Calculated properties

At the DFT (r2SCAN) level, the Pd_Ti defect in Ti3SiC2 (titanium silicon carbide) (space group P63/mmc) (most favorable crystallographically distinct site) shows a Bader charge of Pd of -0.21 e, a magnetic moment of Pd of 0 μB, a relaxation volume of -0.1 Å³, a shortest Pd-C distance of 2.28 Å and a shortest Pd-Si distance of 2.53 Å. According to transition-state theory on r²SCAN+rVV10, a single Sn adatom on 4H-SiC(0001), with one H on each top Si atom (remark: this method missed its lab check on barriers) has a rate per path of hopping in the easiest direction (25 °C) of 1.3e+09 s⁻¹, a rate per path of hopping in the easiest direction (100 °C) of 4.5e+09 s⁻¹ and a rate per path of hopping in the easiest direction (250 °C) of 1.8e+10 s⁻¹. At the DFT (r2SCAN) level, the Ti_Mo–S_Mo defect pair in Mo (molybdenum) (space group Im-3m) (108-site supercell, 2.47 Å apart on lattice sites 2.73 Å apart, no shared host neighbours) shows a change in the relaxation volume on pairing of 0.6 Å³, a largest displacement of a host atom of 0.04 Å, a Bader charge of Ti of 1.20 e, a shortest Ti-Mo distance of 2.72 Å, a displacement of Ti off the lattice site of 0.04 Å and a Bader charge of S of -1.10 e. At the PW6B95-D3(BJ)//ωB97X-D3(BJ) level, the gas-phase oxidative addition RhCl3 + Si2H6 → Rh(SiH3)2Cl3 (remark: the same calculation in ωB97M-V missed its lab check on activation energies; a ground state's spin is unsure; one step's saddle wasn't found in DFT) shows a transition-state enthalpy at 298 K (relative to the separated reactants, triplet path, step 2 of 2) of -89.2 kJ/mol. According to DFT (LDA), SrTiO3 (perovskite, 8 f.u. cell, 2 Bi in place of Sr, 2 Sc in place of Ti) (Cc (No. 9), one stress-free SQS cell, pseudocubic setting with a ≤ b ≤ c) (remark: the same calculation in PBEsol on the r2SCAN+rVV10 structure missed its lab check) has an optical permittivity along a of 6.00, an optical permittivity along b of 5.86 and an optical permittivity along c of 5.86. According to hybrid DFT (HSE06), a nearest-neighbor N_O–Ca_Zr pair in m-zirconia (ground-state configuration in each charge state) (remark: the supercell may bias an open shell's anisotropy; not checked against measurements) has a slope of the formation energy with tensile biaxial strain in the (001) plane (charge +1, Fermi level at the valence band top) of -146 meV/% and a slope of the formation energy with tensile strain under uniaxial stress along [100] (charge +1, Fermi level at the valence band top) of -72 meV/%. According to DFT (r2SCAN), an O atom (bonded to 1 In and 2 Ga; 3.00 Å from the defect) at interstitial H (charge -1; as H on metal; nearest metals Ga at 1.6 Å, Ga at 2.2 Å, Ga at 2.6 Å, In at 2.8 Å and Ga at 3.1 Å) in In-Ga-O in the amorphous phase (In:Ga at. ratio 1:2) (remark: not checked against measurements; a learned potential made the glass; usually not the lowest form at this charge; without the cell's charged background, about 0.2 eV higher per unit of positive charge; with the core hole its sign may differ) has an initial-state O 1s binding-energy shift (relative to its element's mean in the defect-free film) of 0.46 eV and an initial-state O 1s binding-energy shift (relative to the same atom without the defect) of -0.02 eV. At the DFT (r2SCAN) level, the F_i defect in titanium aluminum nitride (Ti2AlN) (space group P63/mmc) (lowest-energy site, F coordinated by 3 Al and 2 Ti, relative to gas-phase F2) (remark: not checked against measurements) shows a solution energy (without zero-point energy) of -2.68 eV and a solution energy (with zero-point energy) of -2.66 eV. At the hybrid DFT (HSE06) level, a nearest-neighbor O_i–S_O pair in α-quartz silica (-1 charge state, S = 1/2, symmetry close to C1) (remark: this charge is never the stable one) shows a net spin on all the O atoms of 0.27 electrons, a net spin on all the S atoms of 0.74 electrons and a net spin on all the Si atoms of -0.01 electrons. At the r²SCAN-D4/SMD//B3LYP-D4 level, the cleavage of the Si–O bond in Si(C2H5)(CH3)2-OSiH3 (a model cluster for a silylated oxide or low-k dielectric) by aqueous HF2⁻ (3 additional explicit water molecules, 1 M etchant, associative mechanism) (remark: this method missed its lab check; the change with temperature is unreliable) shows a log10 of the Eyring rate per bond in s⁻¹ (80 °C, 1 mol/L of etchant) of -1.8. At the DD-r²SCAN level, a nearest-neighbor H_i–Ta_Hf pair in ordered Hf0.5Zr0.5O2 (space group Pc) (spin state with total moment 0 μB for defect charge 0 and 1 μB for defect charge -1, metastable form of the defect at charge -1) shows a transition level above valence band (0/-1) of 5.14 eV and a transition level below conduction band (0/-1) of 1.19 eV. At the rev-vdW-DF2//r²SCAN+rVV10 level, the etch step (*Si)2Si(OH)2 + OH(g) → (*Si)Si(OH)3 + *Si• (OH• breaking the Si-Si back bond; once the site has reacted with 1 H2O) on H-terminated Si(111) with one H per top-layer Si atom (1.15 nm² surface cell) (remark: not checked against measurements; its electronic state is in doubt) shows a reaction energy (from the separated reactants to the product, at the best site found) of -2.99 eV. According to optB88-vdW//rev-vdW-DF2, the elementary step *CH3CH2CH2CH2 → *CH3CH2CH2CH + *H on the Si/Ti-terminated (131) facet of TiSi2 (C54 structure, a < b < c) (remark: the same calculation in rev-vdW-DF2 missed its lab check) has an activation barrier from the adsorbed reactant of 0.82 eV. At the rev-vdW-DF2 level, the reaction N2O* → NO* + N* on Ir(111) precovered with 1.9 (EtCp) per nm² (1.61 nm² cell) (remark: not checked against measurements; the layer rearranges into a lower form than its reference) shows a reaction energy (each species adsorbed separately) of -1.03 eV. At the PBE0-D3(BJ)/SMD//B3LYP-D4 level, the aqueous cleavage of the Si-C bond of Si(OH)-CH2 at a corner of the cage Si4(CH2)6, whose other corners bear H (a cluster model of SiC) by acid hydrolysis with H3O⁺ (adduct-free direct alternative to the lowest reaction path identified, at 1 M etchant with 3 more explicit waters) (remark: this method missed its lab check; probably too high, as the hydronium must stay beside the bond) shows a Gibbs energy barrier at 25 °C (largest rise from the reactants or any minimum reached first) of 161.0 kJ/mol. According to r²SCAN + transition-state theory with a kT/h prefactor, an O vacancy near the interface of orthorhombic HfO2(100) on amorphous SiO2 (3.0 Å into the orthorhombic HfO2 from interface 1, total charge +1, reaction: H in the O vacancy → the vacancy + H on a nearby anion) (remark: one path at one site in one model; not checked against measurements) has a log10 of the zero-point-corrected forward rate per second (at 125 °C) of -26.6, a log10 of the zero-point-corrected forward rate per second (at 400 °C) of -10.2, a log10 of the zero-point-corrected reverse rate per second (at 125 °C) of -0.3 and a log10 of the zero-point-corrected reverse rate per second (at 400 °C) of 5.3. At the optB88-vdW//rev-vdW-DF2 level, the reaction Ru(cymene)(chd)* → Ru(cyclo[C(CH(CH3)2)CHCHC(CH2)CHCH])(chd)* + H* on Ru(0001) precovered with 5.0 O per nm² (1.59 nm² cell, chd: 1,3-cyclohexadiene, cymene: p-cymene) (remark: the same calculation in rev-vdW-DF2 missed its lab check on clean surfaces' barriers; any barrier to entering the layer is left out) shows an energy of the transition state relative to the gas-phase reactant of -1.02 eV. At the optB86b-vdW level, the PtSSe/PtSe2 heterobilayer (PtSSe on top, ordered Se-Pt-S from the bottom) at the midpoint between the AbC AcB and AbC BaC stackings (stacking written from the bottom layer up, anion sites capitalized, lattice mismatch fully accommodated by strain) (remark: not checked against measurements; sensitive to the choice of valence shells) shows an energy relative to AbC AcB stacking of 26.31 meV per unit cell and an interlayer spacing between the facing atomic planes of 3.032 Å. According to LAK on r²SCAN geometries, an O atom (bonded to 4 In; 2.93 Å from the defect) at an O vacancy holding one H (charge +1; as H on metal; the missing O was bonded to 4 In; nearest metals In at 2.1 Å, In at 2.1 Å, In at 2.5 Å, In at 2.9 Å and Zn at 3.7 Å) in amorphous In-Ga-Zn-O (In:Ga:Zn = 10:1:1) (remark: such values missed their lab check; a learned potential made the glass) has a quadrupole coupling C_Q of ¹⁷O of 2.18 MHz. At the r²SCAN with a full core hole level, an O atom (neighbours Ga at 1.90 Å (which has 4 O), In at 2.11 Å (5 O), In at 2.21 Å (6 O), Zn at 2.25 Å (5 O); 3.72 Å from the defect) at an O vacancy (charge 0; the missing O was bonded to 2 In, 1 Ga and 1 Zn; nearest metals Ga at 2.2 Å, Zn at 2.2 Å, In at 2.3 Å, In at 2.6 Å and In at 3.0 Å) in amorphous In-Ga-Zn-O (In:Ga:Zn = 2:1:1) (broadening of 1 eV, energy axis shifted so the ZnO peak matches experiment) (remark: such values missed their lab check; a learned potential made the glass; includes a lasting rearrangement of the glass) shows an onset of the O K-edge absorption (where the cross-section reaches 0.25 Mb) of 532.23 eV, a centroid of the O K-edge absorption (over 528 to 548 eV) of 538.25 eV, a peak energy of the O K-edge absorption (1st of 3 peaks) of 535.0 eV, a peak energy of the O K-edge absorption (2nd of 3 peaks) of 537.9 eV and a peak energy of the O K-edge absorption (3rd of 3 peaks) of 542.8 eV. At the DFT (PBEsol) level, RuO2 (ruthenium dioxide) (space group P42/mnm) (rutile type, shear system (001)[010], other stress components held at zero) shows a true shear stress (at 21% shear strain) of 23.4 GPa, a true shear stress (at 24.5% shear strain) of 26.8 GPa, a true shear stress (at 28% shear strain) of 30.2 GPa, a true shear stress (at 31.5% shear strain) of 32.7 GPa and a true shear stress (at 35% shear strain) of 31.8 GPa. At the RPBE//rev-vdW-DF2 level, the reaction Co(CH2CHCH2)(CO)3(g) + 1/2 CH3CH2OH(g) → Co(s) + 3/2 CH2CCH2(g) + 1/2 CH3CHO(g) + 3/2 CO2(g) (remark: this method missed its lab check, putting depositions too far uphill) shows an electronic reaction energy of 1.06 eV, a reaction free energy with each gas at 1 bar (200 °C) of -0.39 eV, a reaction free energy with each gas at 1 bar (300 °C) of -0.66 eV and a reaction free energy with each gas at 1 bar (400 °C) of -0.92 eV. At the rev-vdW-DF2 level, an ordered monolayer of the thiol C6H6S (R-SH → RS* + H*, R = phenyl, H* on a surface anion) on adsorbate-free AlN(10-10) (molecules packed at 3.24 per nm², 1 to a cell) shows a mean number of bonds to the surface of 2 per molecule and a mean bond length from the molecule's S to the surface's Al of 2.48 Å. According to LAK on r²SCAN geometries, heavily carbon-doped BP (F-43m, 2.7×10²¹ dopant atoms/cm³ on 6.25% of the phosphorus sites) (regularly spaced neutral dopants, constrained to the pristine r2SCAN cell, no SO coupling) (remark: the same calculation in HSE06 missed its lab check) has a calculated change in the band gap on doping (between the host-like band edges) of 0.008 eV. According to LAK ΔSCF on r²SCAN geometries, an O atom (of a hydroxyl; neighbours Zn at 1.94 Å (which has 4 O), Zn at 2.04 Å (4 O), Zn at 2.14 Å (4 O); H at 0.971 Å; 0.97 Å from the defect) at an O vacancy holding two H (charge +2; as one H on metal and a hydroxyl; the missing O was bonded to 1 Ga and 3 Zn; nearest metals Ga at 1.7 Å, Zn at 2.1 Å, Zn at 2.3 Å, Zn at 2.9 Å and Ga at 3.4 Å) in Ga-Zn-O in the amorphous phase (Ga:Zn at. ratio 1:2) (remark: a learned potential made the glass; without the cell's charged background, about 0.2 eV higher per unit of positive charge) has a core-level O 1s binding-energy shift (relative to its element's mean in the defect-free film) of 2.24 eV. At the harmonic transition-state theory on optB88-vdW//rev-vdW-DF2 level, the reaction cyclo[C(CH2CH3)(SiI2)CHCHCHCH]* → (EtCp)* + SiI2* on Co/Si-terminated CoSi2(110) (remark: the same calculation in rev-vdW-DF2 missed its lab check on barriers) shows a log10 of the forward rate constant in s⁻¹ (200 °C) of 8.3, a log10 of the forward rate constant in s⁻¹ (300 °C) of 9.5 and a log10 of the forward rate constant in s⁻¹ (400 °C) of 10.3. At the r²SCAN+rVV10 level, the reaction CCTBA → CO* + C11H10Co2O5* (dissociative adsorption) on unpassivated Ta(110) surface (1.23 nm² surface cell) shows a Co-C distance at the transition state (a bond that the reaction breaks) of 2.84 Å and a lower bound on the transition state's imaginary frequency of 54 cm-1. At the r²SCAN with semicore states level, an In atom (bonded to 5 O at 2.05 to 2.24 Å) in amorphous In-Ga-Zn-O (In:Ga:Zn = 3:1:1) (melt-quench model no. 8, without defects) (remark: such values missed their lab check, which had only other elements; a learned potential made the glass) shows a quadrupole coupling C_Q of ¹¹⁵In of -269 MHz. According to PBE0-D3(BJ)/SMD//B3LYP-D4, the aqueous cleavage of the Si-O bond of Si(SiH3)3-OH (a cluster model of silicon) by acid hydrolysis with H3O⁺ (3 additional explicit water molecules, 1 M etchant, associative mechanism) (remark: this method missed its lab check; the change with temperature is unreliable; rough, as its top isn't a saddle; probably too high, as the hydronium must stay beside the bond) has a log10 of the Eyring rate per bond in s⁻¹ (80 °C, 1 mol/L of etchant) of -0.6 and a log10 of the Eyring rate per bond in s⁻¹ (160 °C, 1 mol/L of etchant) of 0.1. At the DD-RSH-CAM level, the Nb_C defect in Si2CN4 (silicon carbodiimide nitride) (space group Aea2) (remark: a further charge may be stable; this method missed its lab check) shows a highest stable charge of 2 e. At the RPBE level, diffusion of the pair of substitutional P and a vacancy on Ni sites along the Σ5 (210)[001] symmetric tilt grain boundary in CsCl-type NiAl (remark: not checked against measurements; the defect's lowest form includes an antisite, and might come apart; a path might leave an antisite behind; a lower path may exist) shows a migration barrier (along [001]) of 0.95 eV, a migration barrier (along [1-20]) of 2.04 eV, a migration barrier in the easiest direction minus the bulk's of -0.87 eV and a migration barrier in the easiest direction minus the bulk's, plus the segregation energy of -2.31 eV. According to HSE06 on r²SCAN geometries, amorphous In-Ga-Zn oxide (In:Ga:Zn = 2:3:1) (defect-free) (remark: such values missed their lab check; a learned potential made the glass) has a mean size of the quadrupole coupling C_Q of ⁶⁷Zn (highest of 8 quenched samples) of 23.7 MHz, a scatter (1σ) of the mean size of the quadrupole coupling C_Q of ⁶⁷Zn (over 8 quenched samples) of 1.2 MHz, a mean size of the quadrupole coupling C_Q of ⁷¹Ga (mean over 8 quenched samples) of 16.5 MHz, a mean size of the quadrupole coupling C_Q of ⁷¹Ga (lowest of 8 quenched samples) of 14.1 MHz, a mean size of the quadrupole coupling C_Q of ⁷¹Ga (highest of 8 quenched samples) of 18.4 MHz and a scatter (1σ) of the mean size of the quadrupole coupling C_Q of ⁷¹Ga (over 8 quenched samples) of 1.5 MHz.